Computed values

Calculations on the (0 0 1) ScAlO3 surface (C2/m) (12.8 Å film) with LDA yield an ionization potential of 6.46 eV.
With LAK, we obtain for N_C (site 5 of 5) in MoSi4C5 (P3m1) (20% N) an electronic density of states near the Fermi level (within about 0.4 eV) of 0.297 states/eV per atom.
With PBEsol, we obtain for a 2D sheet of Ga6Te3SeS2 (remark: doubtful) an ionization potential of 4.89 eV.
Calculations on KIn3 (Fm-3m) with TPSS yield a formation energy per atom of 0.01 eV per atom.
With PBEsol, we obtain for YNbO4 (P21) a formation energy per atom of -3.22 eV per atom.
Calculations on the (001) surface of NaPF6 (Fm-3m) (3.9 Å film) with PBE+D3(BJ) (remark: doubtful: it includes the strain energy of another functional's geometry) yield a specific surface energy of 0.16 J m-2.
With LDA, we obtain for the (11-20) ordered Ge0.25Si0.75 surface (P3m1) (5.8 Å film, hydrogen-capped) an ionization potential of 5.27 eV.
With PET-MAD-S 1.6 (machine-learned potential), we obtain for Tl2SrPbI6 (C2/m) a G_VRH of 6.56 GPa, a Hill-averaged Young's modulus of 17.28 GPa, a maximum phonon frequency at Γ (simulation cell) of 131.0 cm⁻¹, an enthalpy of mixing ΔH_mix from the Cmcm end members TlPbI3 and TlSrI3 of -1.175 meV per atom, a Poisson's ratio (Voigt–Reuss–Hill average) of 0.318 and a speed of sound (longitudinal, polycrystalline) of 2.084 km s⁻¹.
With revPBE+D3(BJ), we obtain for As_P in ordered Al0.5Ga0.5P (P-4m2) (1 in 16) (remark: doubtful: it includes the strain energy of another functional's geometry) a substitution energy E_sub of 0.26 eV.
Calculations on the (1 1 0) chalcopyrite CuGaSe2 surface (I-42d) (7.9 Å film) with HSE06 yield an ionization potential of 5.84 eV.
With LDA, we obtain for the (10-10) surface of Zr2CN (R-3m) (5.7 Å film) (remark: doubtful: it includes the strain energy of another functional's geometry) a specific surface energy of 3.55 J m-2.
Calculations on FeCo3 (P2/m) with SevenNet-0 (machine-learned potential) yield a lowest zone-centre optic mode frequency (negative when imaginary) of 98.29 cm⁻¹.